Calculated properties

L12 Ni$_{3}$Ge in Pm$\bar{3}$m, #221, arsenic-for-germanium substitution, 12.5% As doping by BEEF-vdW (remark: doubtful: the average over energy may be far from the value at the Fermi level itself, and can even change the other way) -> N(E) within ~0.4 eV of E$_{F}$ 0.708 states/eV per atom
UVC2 in Pnma by PBEsol+SOC -> N(E) within ~0.4 eV of E$_{F}$ 1.056 states/eV per atom
cubic HfZr$_{3}$CN$_{3}$ in Pm$\bar{3}$m, #221, neutral nitrogen vacancy, 32-site supercell by r2SCAN meta-GGA -> average nearest-neighbor outward relaxation at the defect site 0.062 Å, maximum atomic displacement in the host lattice 0.097 Å
PtAu3, (11-20) film, about 7 Å thick ({110} on the underlying cubic axes), with Pd for the outermost Au by DFT (PBEsol) -> mean nearest-neighbour (NN) spacing 2.672 Å, thickness between the outermost atoms 5.391 Å, shortest interatomic distance between a substituted site and the remainder of the film 2.684 Å